Computed values

Crystal	Space group	System	Method	Remark	Surface energy per unit area [J/m²]
Cl3 K2 Tl1	Immm, No. 71	(001) facet, 20.0-Å-thick slab	HSE06	-	0.26
YAsO	Imm2	(100) surface, 3.9 Å film	r2SCAN	-	0.72
Al1 Cu1 Ni1 Zn1	P4mm, No. 99	(110) facet, 8.2-Å-thick slab	HSE06	doubtful: it includes the strain energy of another functional's geometry	1.44
BaLaAgS3	P21/m	(010) surface, 8.5 Å film	PBEsol	-	0.79
Cl2 Cs2 F4 Rh1	I4/mmm, No. 139	(100) facet, 3.5-Å-thick slab	PBEsol	-	0.15
Ba2 O4 Sc1	I4/mmm, No. 139	(100) facet, 6.2-Å-thick slab	MACE-MPA-0 (machine-learned potential)	-	0.64
Cu1 Mo1 Ti1	P4/nmm, No. 129	(100) facet, 4.7-Å-thick slab	EAM (force field)	-	1.96
Ca4 Cu1 Ir1	C2/c, No. 15	(001) facet, 5.3-Å-thick slab	HSE06	doubtful: it includes the strain energy of another functional's geometry	0.43